hexagonal MoTe2(0001)/stannite Cu2CdSnTe4(101) interface
functional: r2SCAN+rVV10
work of separation per unit area: 0.24 J m⁻²
minimum distance across the interface d_min: 3.65 Å
interface dipole potential: -0.21 eV

P-6m2 NbN(10-10) on Fddd Sc2Te3(001)
functional: r2SCAN+rVV10
remark: this method failed a lab check: work of separation
work of separation per unit area: 0.45 J m⁻²

Cu(111) on Mo2C(110) (ζ-Fe2N structure)
functional: r2SCAN+rVV10
interface separation energy: 3.31 J m⁻²
work of adhesion (lesser of the work of separation and twice the metal surface energy): 3.31 J m⁻²
Young's contact angle: 38 deg
interfacial separation: 1.76 Å
measured: Cu on Mo2C: work of adhesion 2.5 J/m² (1373 K, liquid metal, nonreactive, contact angle)

C15 ZrW2(110)/cubic CdSe(110) interface
functional: r2SCAN+rVV10
remark: this method failed a lab check: work of separation
work of separation per unit area: 2.33 J m⁻²

trigonal Ge2Sb2Te5(0001)/SiC(110) [F-43m] interface
functional: r2SCAN+rVV10
work of separation per unit area: 0.91 J m⁻²
minimum distance across the interface d_min: 2.19 Å
interface dipole potential: -0.56 eV

Fm-3m HfO2(110) on P-4m2 AlGaAs2(100) [zincblende (110)]
functional: r2SCAN+rVV10
work of separation per unit area: 1.24 J m⁻²
minimum distance across the interface d_min: 1.71 Å
interface dipole potential: -1.67 eV

V(110) in contact with Ta3N5(110)
functional: r2SCAN+rVV10
remark: this method failed its lab check
interface separation energy: 3.87 J m⁻²
work of adhesion (lesser of the work of separation and twice the metal surface energy): 3.87 J m⁻²
Young's contact angle: 71 deg

Ta(110) in contact with Ta3N5(011)
functional: r2SCAN+rVV10
remark: this method failed its lab check
interface separation energy: 3.04 J m⁻²
work of adhesion (lesser of the work of separation and twice the metal surface energy): 3.04 J m⁻²
Young's contact angle: 86 deg

CuZn(110) in contact with KBr(001)
functional: r2SCAN+rVV10
remark: this method failed a lab check: a work of adhesion's change between two substrates
interface separation energy: 0.32 J m⁻²
work of adhesion (lesser of the work of separation and twice the metal surface energy): 0.32 J m⁻²
Young's contact angle: 143 deg

Mg(0001) in contact with Re-terminated ReB2(0001)
functional: r2SCAN+rVV10
interface separation energy: 2.66 J m⁻²
work of adhesion (lesser of the work of separation and twice the metal surface energy): 1.33 J m⁻²
Young's contact angle: 0 deg
interfacial separation: 2.39 Å

tetragonal ZnGeP2(110)/cubic AlP(110) interface
functional: r2SCAN+rVV10
work of separation per unit interface area: 2.12 J m⁻²
closest atomic contact across the interface: 2.34 Å
interface dipole energy: 0.18 eV

monoclinic ScAl3N4(010) [wurtzite (11-20)]/tetragonal TlSe(110) interface
functional: r2SCAN+rVV10
work of separation per unit area: 0.49 J m⁻²
minimum distance across the interface d_min: 2.58 Å
interface dipole potential: 0.02 eV

Sn(100) in contact with HfN(110)
functional: r2SCAN+rVV10
interface separation energy: 2.23 J m⁻²
work of adhesion (lesser of the work of separation and twice the metal surface energy): 1.19 J m⁻²
Young's contact angle: 0 deg
interfacial separation: 2.45 Å

orthorhombic GeSe(001)/orthorhombic Sr2Nb2O7(010) interface
functional: r2SCAN+rVV10
work of separation per unit area: 0.36 J m⁻²
minimum distance across the interface d_min: 1.91 Å
interface dipole potential: 0.25 eV

P63/m Nb3S4(10-10) on Fm-3m Rh(110)
functional: r2SCAN+rVV10
work of separation per unit area: 2.49 J m⁻²
minimum distance across the interface d_min: 2.25 Å
work function difference (Nb3S4 minus Rh): -1.00 eV

tetragonal CuAl2(101)/stannite Cu2CdSnTe4(103) interface
functional: r2SCAN+rVV10
remark: this method failed a lab check: work of separation
work of separation per unit area: 1.24 J m⁻²

tetragonal Nb4O5(100)/cubic AgSbF6(110) interface
functional: r2SCAN+rVV10
remark: this method failed a lab check: work of separation
work of separation per unit area: 3.15 J m⁻²

hexagonal ZnO(10-10)/cubic HfO2(111) interface
functional: r2SCAN+rVV10
work of separation per unit area: 1.39 J m⁻²
minimum distance across the interface d_min: 1.93 Å
interface dipole potential: -0.30 eV

Ga(010) on ZrSi2(001) (C49 structure)
functional: r2SCAN+rVV10
interface separation energy: 2.01 J m⁻²
work of adhesion (lesser of the work of separation and twice the metal surface energy): 2.01 J m⁻²
Young's contact angle: 59 deg
interfacial separation: 1.69 Å

tetragonal Sn(101)/tetragonal NbO2(100) interface
functional: r2SCAN+rVV10
remark: this method failed a lab check: work of separation
work of separation per unit area: 0.65 J m⁻²

Pt(001) in contact with LiCl(001)
functional: r2SCAN+rVV10
remark: this method failed a lab check: a work of adhesion's change between two substrates
interface separation energy: 0.57 J m⁻²
work of adhesion (lesser of the work of separation and twice the metal surface energy): 0.57 J m⁻²
Young's contact angle: 141 deg

rock-salt TbAs(100)/tetragonal SnO(001) interface
functional: r2SCAN+rVV10
remark: this method failed a lab check: work of separation
work of separation per unit area: 0.40 J m⁻²

trigonal CaZn2As2(10-11)/tetragonal AlInAs2(100) [zincblende (110)] interface
functional: r2SCAN+rVV10
work of separation per unit area: 0.47 J m⁻²
minimum distance across the interface d_min: 2.42 Å
interface dipole potential: -0.86 eV

hexagonal MoTe2(0001)/tetragonal AcOBr(001) interface
functional: r2SCAN+rVV10
work of separation per unit area: 0.24 J m⁻²
minimum distance across the interface d_min: 3.86 Å
interface dipole potential: 0.08 eV

cubic PtSn2(110)/monoclinic TaTe2(20-1) interface
functional: r2SCAN+rVV10
work of separation per unit area: 0.46 J m⁻²
minimum distance across the interface d_min: 2.94 Å
work function difference (PtSn2 minus TaTe2): -0.60 eV

cubic MnO(100)/chalcopyrite ZnSnSb2(100) interface
functional: r2SCAN+rVV10
work of separation per unit area: 0.35 J m⁻²
minimum distance across the interface d_min: 2.94 Å
interface dipole potential: -0.47 eV

I-42d CdSnP2(101) on I-42d CdGeAs2(101), fit 2
functional: r2SCAN+rVV10
work of separation per unit interface area: 1.55 J m⁻²
closest atomic contact across the interface: 2.33 Å
interface dipole energy: 0.02 eV

TiN(001) in contact with AlN(10−10)
functional: r2SCAN+rVV10
remark: this method failed its lab check
interface separation energy: 1.46 J m⁻²
work of adhesion (lesser of the work of separation and twice the metal surface energy): 1.46 J m⁻²
Young's contact angle: 101 deg

tetragonal AlInP2(100) [zincblende (110)]/cubic SrSe(100) interface
functional: r2SCAN+rVV10
work of separation per unit area: 0.42 J m⁻²
minimum distance across the interface d_min: 2.82 Å
interface dipole potential: 1.38 eV

Au(111) in contact with MoSi-terminated Mo3Si(001)
functional: r2SCAN+rVV10
interface separation energy: 2.91 J m⁻²
work of adhesion (lesser of the work of separation and twice the metal surface energy): 2.45 J m⁻²
Young's contact angle: 0 deg
interfacial separation: 2.29 Å

Pnma NiSi(011) on Cmcm Pd3Te2(110)
functional: r2SCAN+rVV10
work of separation per unit area: 2.33 J m⁻²
minimum distance across the interface d_min: 2.31 Å
work function difference (NiSi minus Pd3Te2): -0.12 eV

cubic Ni3Ge(110)/tetragonal CdZnTe2(112) [zincblende (110)] interface
functional: r2SCAN+rVV10
remark: this method failed a lab check: work of separation
work of separation per unit area: 2.00 J m⁻²